Calculated properties

- Rh2SrZn2 in I4/mmm, No. 139, neutral vacant rhodium site (4-fold site), 30-atom supercell, referenced to the pure elements: r²SCAN defect formation enthalpy ΔH_f 0.54 eV
- As2BiLa4 in P21/m, No. 11, lead atom occupying an arsenic lattice site, 1 in every 8 substituted: GGA-PBEsol substitutional energy 2.29 eV
- Mo2STe3 in Pmm2, No. 25, neutral antisite sulfur on the molybdenum sublattice (site 1 of 4), calculated in a cell of 24 atoms: HSE (remark: doubtful: a hybrid seldom loses a moment, so this one has probably kept a false state from its start) theoretical E_LUMO − E_HOMO 0.000 eV, total spin magnetic moment of the cell 0.000 μB, largest single-site spin moment (m_max) 0.001 μB
- Co2Ga2Ge in P-3m1, No. 164: r²SCAN heat of formation -0.16 eV/atom
- Ba3MnO6Sb2 in P-3m1, No. 164: CHGNet 0.3.0 (machine-learned potential) lowest q = 0 optical phonon frequency ν_opt (minus sign if imaginary) 36.56 cm^-1
- CuPd6Zn2 in Fmmm, No. 69, (1 0 0)-oriented surface, film 8.0 angstroms in thickness: SOGGA (remark: doubtful) density of states N(E) averaged over approximately E_F ± 0.2 eV 0.706 states/eV per atom
- In6S2Se3Te in Cm, No. 8, 2D sheet, 1 ML: r²SCAN (remark: doubtful: it includes the strain energy of another functional's geometry) heat of formation -0.64 eV/atom
- AlTa in I41/amd, No. 141, (1 1 0)-oriented surface, film 11.1 angstroms in thickness: GGA-PBEsol density of states N(E) averaged over approximately E_F ± 0.2 eV 0.750 states/eV per atom